DFT results

formula	symmetry	system	theory	remark	result
BiLa4AsSe2	P2/m	Pb substituting for Bi, 16.7% Pb-doped	HSE06 hybrid DFT	-	density of states within about 0.4 eV of the Fermi level 0.324 states/eV per atom
Ti2HfN	Cmmm	(100) slab, d_slab = 6.8 Å	DFT (PBEsol)	-	density of states within about 0.2 eV of the Fermi level 1.114 states/eV per atom
Ta3In	P4/mmm	-	r2SCAN+rVV10+SOC	-	density of states within about 0.4 eV of the Fermi level 0.561 states/eV per atom
In2Ge2O7	Fd-3m	Au substituting for Ge, 1 in 8	DFT (PBEsol)	-	net spin moment of the cell 1 μB; largest spin moment on one atom 0.332 μB
PtIr3Zr2Si4	P-4m2	neutral Zr-site vacancy, 30-site supercell, all Δμ = 0 relative to the elemental phases	PET-OMat-S (machine-learned potential)	-	formation energy 3.44 eV
gamma′-AlNi3	-	Li substituting for Al, 1 out of 8	optB88-vdW	-	density of states within about 0.4 eV of the Fermi level 0.963 states/eV per atom; net spin moment of the cell 6.594 μB; largest spin moment on one atom 0.312 μB
MnLi2F5	C2/c	neutral F-site vacancy (next to 3 Li and 1 Mn), 32-atom supercell	HSE06 hybrid DFT	doubtful	calculated widest gap near the Fermi level 2.282 eV
CuMnBiSe3	P21/m	-	HISS	not the ground state	largest spin moment on one atom 4.596 μB
Al2Fe	Fd-3m	neutral Al-on-Fe antisite defect, 24-atom supercell	HSE06 hybrid DFT	-	density of states within about 0.4 eV of the Fermi level 0.362 states/eV per atom
Al2Y4O	I4/mmm	-	MACE-MPA-0 (machine-learned potential)	without LO-TO splitting	highest zone-center phonon frequency 398 cm⁻¹
Ti2FeLiO6	R3	-	PBEsol+DMFT	not the ground state	largest lasting moment of a d shell in the paramagnet 4.659 μB; largest instantaneous moment of a d shell 4.694 μB
Al2CoRu	Pmm2	-	DFT-LDA	-	density of states within about 0.4 eV of the Fermi level 0.638 states/eV per atom
PtZrSSe3	Pm	sheet, 1 monolayer	PET-OMAD-S+D3(BJ) (machine-learned potential)	-	formation energy -0.67 eV per atom
Fe3N2	Pnma	(001) slab, d_slab = 22.0 Å	r2SCAN meta-GGA	-	calculated band gap 0.00 eV
Al4Mg8Ca	C2/m	neutral Mg self-interstitial, 26-site supercell, all Δμ = 0 relative to the elemental phases	SevenNet-l3i5 (machine-learned potential)	-	formation energy 1.63 eV
HfMoSb	I4/mmm	-	DFT (PBEsol)	-	density of states within about 0.4 eV of the Fermi level 0.401 states/eV per atom
Pd2SrP4	I4/mmm	-	OFR2	-	formation energy -0.65 eV per atom
Ag3AsSe4	Pmn2_1	(100) slab, d_slab = 8.0 Å	r2SCAN meta-GGA	-	surface energy 0.24 J/m²
Mo2Ta	P4/mmm	(110) slab, d_slab = 9.0 Å	DFT-LDA	doubtful: it includes the strain energy of another functional's geometry	surface energy 3.16 J/m²
PbF3	Fm-3m	-	DFT (PBEsol)	-	formation energy -2.09 eV per atom
GaMn2Mo	P4/mmm	-	SevenNet-0 (machine-learned potential)	-	volume 13.8 Å³ per atom
Ta2NiS4	P-3m1	-	PBEsol+DMFT	-	largest lasting moment of a d shell in the paramagnet 0.460 μB; largest instantaneous moment of a d shell 1.042 μB; mass enhancement of the quasiparticles 1.823
Pd2PtHf	P4/mmm	Cu substituting for Pd, 25% Cu-doped	HSE06 hybrid DFT	-	density of states within about 0.4 eV of the Fermi level 0.537 states/eV per atom
TaMnPt6	P4/mmm	-	SevenNet-0 (machine-learned potential)	-	volume 15.7 Å³ per atom